Mo5W3 [Cmmm] by PET-MAD-S 1.6 (machine-learned potential) → formation energy 0.0 eV/atom
plattnerite (PbO2), -2.4% biaxial strain in the (100) plane by GW (G0W0@PBEsol) (remark: doubtful: the step to a band edge, which was taken from another method's bands, may not hold here) → calculated band gap 0.5 eV; vs experiment: unstrained PbO2 (β, P42/mnm): optical gap = 1.7 eV
NbO (niobium oxide) [No. 129] by HSE (remark: without LO-TO splitting) → highest zone-center phonon frequency 539 cm-1
YAuO2 (yttrium gold oxide) [No. 166] by mBJ → median energy of the optical transitions 7.225 eV